DFT results

O vacancy near the amorphous Hf0.5Zr0.5O2/amorphous SiO2 interface, site with 2 Hf and 1 Zr neighbors in amorphous Hf0.5Zr0.5O2, 2.7 Å away from interface 1
functional: r²SCAN
remark: one site in one model; a metastable level in HSE06; the glass itself may hold the carrier; includes a wider rearrangement of the stack; not converged with the cell's size; a lower structure may be missing; the same calculation in HSE06 missed its lab check
+2/+1 CTL referenced to the VBM of amorphous Hf0.5Zr0.5O2: 3.93 eV